Calculated properties

[r2SCAN+rVV10] Na2ScSbTe4 (P2/m, No. 10), point defect Sn_Sb, 1/4 substitution: computed widest band gap in the vicinity of the Fermi level = 1.011 eV, computed energy of the lowest unoccupied state relative to the highest occupied state = 0.000 eV
[r2SCAN] MgTiF6 (magnesium hexafluorotitanate) (Fm-3m, No. 225), point defect Ca_Mg, 1/8 substitution: a-axis lattice constant = 7.643 angstrom, mean dopant-site bond length (CN = 6) = 2.202 angstrom, volume change per atom = -1.726 %
[SG4] Cu2Sb3 (R-3c): computed E_gap = 0.0 eV
[HISS+SOC] InAl4Sb5 (I-4m2), (100) surface, 4.4 Å film: VBM depth below vacuum = 5.5 eV